Simulation summary

Within r2SCAN+rVV10, trigonal Ga$_{2}$K$_{2}$Sb$_{2}$O$_{7}$ (P$\bar{3}$m1) is found to have a volumetric mass density of 4.14 g/cm³, an E$_{hull}$ (compound itself excluded from the hull) of -11 meV/atom and a cohesive energy of 4.45 eV per atom.
Within DFT-r2SCAN, Tm2GaGe2 (P4/mbm, tetragonal) is found to have a volumetric mass density of 8.92 g/cm³, an E$_{hull}$ (compound itself excluded from the hull) of 48 meV/atom and a Fermi-level density of states of 0.38 per eV per atom.
trigonal La$_{2}$CaSi$_{2}$Te$_{2}$ (P$\bar{3}$m1) was studied in phonons alone in r2SCAN, at 300 K, where its r2SCAN electron mean free path at 300 K equals 5.9 nm.
Within DFT-r2SCAN, orthorhombic Zn$_{2}$SrO$_{3}$ (Immm) is found to have an atomic volume of 12 Å^3/atom.
Within r2SCAN+rVV10, CdI2-type palladium ditelluride is found to have a net magnetization of 0.0 μB/atom.
Within DFT-r2SCAN, tetragonal ZrMgS$_{2}$ (P4/mmm) is found to have a maximum atomic magnetic moment μ$_{max}$ of 0.44 Bohr magnetons, a μ$_{0M}$ of 0.00 T, a Fermi-level spin polarization magnitude of 0.0 % and an energy gain of the FM state over the most stable alternative spin configuration of -33 meV per magnetic atom.
Within DFT-r2SCAN, tetragonal Pd$_{2}$SrBaH$_{4}$ (P4/mmm) is found to have a net magnetization of 0.0 μB/atom.
Within DFT-r2SCAN, trigonal Al$_{2}$BaH$_{2}$ (P$\bar{3}$m1) is found to have a calculated band gap E$_{g}$ of 0.0 eV.
Within DFT-r2SCAN, trigonal ZrBeN$_{2}$ (P3m1) is found to have an electron density-of-states effective mass of 3.43 m_0, an effective electron mass m$_{n}$* in the direction of lowest mass of 0.53 m_0, a m*$_{e}$ along the heaviest axis of 10.93 m_0, an interband spacing to the next-higher band at the electron band edge of 3.85 eV, a density of states effective mass of holes m$_{dh}$ of 1.18 m_0 and an effective hole mass m$_{h}$* along the direction of smallest mass of 0.44 m_0.
hexagonal AuLaGe (P6$_{3}$mc) was studied in r2SCAN+rVV10, where its volumetric mass density equals 9.60 g/cm³, its E$_{hull}$ (compound itself excluded from the hull) equals -44 meV/atom, its cohesive energy equals 5.01 eV per atom and its Fermi-level density of states equals 0.18 per eV per atom.
Within DFT-PBEsol, CuIn2 (Fm-3m) is found to have a formation energy of 0.0 eV per atom.
Within G0W0 with spin-orbit coupling, CaCd2TeO6 (P21/c) is found to have a calculated band gap E$_{g}$ of 3.9 eV.
Within DFT-r2SCAN, Li3Mg4Ge4 (P-43m) is found to have an atomic volume of 22 Å^3/atom.
SrLaCrS4 (I4mm) was studied in DFT-HSE06, where its calculated band gap E$_{g}$ equals 2.1 eV.
Laves phase Cu$_{3}$Mg$_{2}$Si was studied in DFT-r2SCAN, where its solar absorptivity of a planar surface equals 38 %, its quasi-static Q$_{LSPR}$ (−ε$_{1}$/ε$_{2}$) at 250 nm equals 0.84, its spectral reflectance at 250 nm equals 57 % and its visible light transmittance of a film 10 nm thick equals 15 %.
Within DFT-r2SCAN, tetragonal AlCaSi (I4$_{1}$md) is found to have an atomic volume of 22 Å^3/atom.